An O atom (neighbours In at 2.08 Å (which has 4 O), In at 2.09 Å (5 O), In at 2.13 Å (3 O); 2.43 Å from the defect) at an O vacancy (charge 0; the missing O was bonded to 2 In and 1 Ga; nearest metals In at 1.5 Å, Ga at 1.7 Å, Zn at 2.5 Å, In at 2.7 Å and Ga at 3.0 Å) in amorphous InGaZnO4 of low density (4.75 g/cm³) was studied in LAK with a full core hole on r2SCAN geometries (remark: such values missed their lab check; a learned potential made the glass; includes a lasting rearrangement of the glass), where its shift of the onset of the O K-edge absorption (relative to the same atom without the defect) equals 0.08 eV and its shift of the centroid of the O K-edge absorption (relative to the same atom without the defect) equals -0.29 eV.
An O atom (of a hydroxyl; neighbours Zn at 2.09 Å (which has 4 O), In at 2.19 Å (6 O), In at 2.34 Å (6 O); H at 0.986 Å; 0.99 Å from the defect) at interstitial H (charge +1; as a hydroxyl; nearest metals Zn at 2.4 Å, Zn at 2.4 Å, Zn at 2.6 Å, In at 2.6 Å and In at 2.9 Å) in amorphous In-Zn-O with In:Zn = 1:3 was studied in r2SCAN with half a core hole (remark: such values missed their lab check; a learned potential made the glass), where its shift of the onset of the O K-edge absorption (relative to the same atom without the defect) equals 1.94 eV and its shift of the centroid of the O K-edge absorption (relative to the same atom without the defect) equals 1.59 eV.
Within r2SCAN with a full core hole, the O atom (of those within 4 Å) whose 1s level changes most at an O vacancy (charge +2) in a-InGaZnO (In:Ga:Zn = 4:1:1) (remark: such values missed their lab check; a learned potential made the glass; some sites include a lasting rearrangement of the glass) is found to have a shift of the onset of the O K-edge absorption (relative to the same atom without the defect, mean over the 5 sites where it's bonded to 3 In) of -0.15 eV, a shift of the onset of the O K-edge absorption (relative to the same atom without the defect, mean over the 6 sites where it's bonded to 4 In) of -0.15 eV, a shift of the onset of the O K-edge absorption (relative to the same atom without the defect, mean over the 4 sites where it's bonded to 1 In, 1 Ga and 1 Zn) of -0.33 eV, a shift of the centroid of the O K-edge absorption (relative to the same atom without the defect, mean over 31 sites) of -0.12 eV, a shift of the centroid of the O K-edge absorption (relative to the same atom without the defect, lowest of 31 sites) of -0.56 eV and a shift of the centroid of the O K-edge absorption (relative to the same atom without the defect, highest of 31 sites) of 0.75 eV.
An O atom (neighbours Zn at 1.92 Å (which has 4 O), Zn at 1.97 Å (4 O), Zn at 2.03 Å (3 O), Zn at 2.04 Å (4 O); 3.44 Å from the defect) at an O vacancy (charge 0; the missing O was bonded to 4 Zn; nearest metals Zn at 1.6 Å, Zn at 1.9 Å, Zn at 1.9 Å, Zn at 3.0 Å and In at 3.6 Å) in a-InGaZnO (In:Ga:Zn = 1:1:4) was studied in r2SCAN with a full core hole (remark: such values missed their lab check; a learned potential made the glass), where its shift of the onset of the O K-edge absorption (relative to the same atom without the defect) equals -0.19 eV and its shift of the centroid of the O K-edge absorption (relative to the same atom without the defect) equals -0.31 eV.
An O atom (neighbours Ga at 1.83 Å (which has 4 O), Zn at 1.89 Å (3 O), In at 2.11 Å (5 O); 3.67 Å from the defect) at an O vacancy (charge +2; the missing O was bonded to 1 In and 2 Zn; nearest metals Zn at 2.0 Å, Zn at 2.4 Å, In at 2.7 Å, Ga at 3.1 Å and Ga at 3.5 Å) in amorphous In-Ga-Zn oxide (In:Ga:Zn = 1:1:2) was studied in r2SCAN with a full core hole (remark: such values missed their lab check; a learned potential made the glass), where its shift of the onset of the O K-edge absorption (relative to the same atom without the defect) equals -0.16 eV and its shift of the centroid of the O K-edge absorption (relative to the same atom without the defect) equals 0.57 eV.
Within LAK with a full core hole on r2SCAN geometries, an O atom (neighbours In at 2.06 Å (which has 5 O), In at 2.07 Å (5 O), In at 2.08 Å (6 O); 2.41 Å from the defect) at an O vacancy (charge +2; the missing O was bonded to 4 In; nearest metals In at 2.4 Å, In at 2.4 Å, In at 2.6 Å, In at 2.7 Å and Ga at 3.3 Å) in a-InGaZnO (In:Ga:Zn = 3:2:1) (remark: such values missed their lab check; a learned potential made the glass; includes a lasting rearrangement of the glass) is found to have a shift of the onset of the O K-edge absorption (relative to the same atom without the defect) of -0.35 eV and a shift of the centroid of the O K-edge absorption (relative to the same atom without the defect) of -0.09 eV.
An O atom (neighbours In at 2.09 Å (which has 5 O), In at 2.15 Å (6 O), In at 2.18 Å (5 O), In at 2.31 Å (6 O); 2.48 Å from the defect) at an O vacancy (charge +2; the missing O was bonded to 4 In; nearest metals In at 2.1 Å, In at 2.3 Å, In at 2.5 Å, In at 2.6 Å and In at 3.3 Å) in amorphous In-Zn-O with In:Zn = 2:1 was studied in r2SCAN with a full core hole (remark: such values missed their lab check; a learned potential made the glass), where its shift of the onset of the O K-edge absorption (relative to the same atom without the defect) equals -0.33 eV and its shift of the centroid of the O K-edge absorption (relative to the same atom without the defect) equals -0.12 eV.
Within r2SCAN with half a core hole, an O atom (of a hydroxyl; neighbours Zn at 1.95 Å (which has 5 O), In at 2.10 Å (6 O); H at 0.983 Å; 0.98 Å from the defect) at interstitial H (charge +1; as a hydroxyl; nearest metals Zn at 2.3 Å, In at 2.6 Å, Ga at 2.8 Å, Zn at 2.9 Å and Ga at 2.9 Å) in a-InGaZnO (In:Ga:Zn = 1:3:2) (remark: such values missed their lab check; a learned potential made the glass; includes a lasting rearrangement of the glass) is found to have a shift of the onset of the O K-edge absorption (relative to the same atom without the defect) of 2.29 eV and a shift of the centroid of the O K-edge absorption (relative to the same atom without the defect) of 1.25 eV.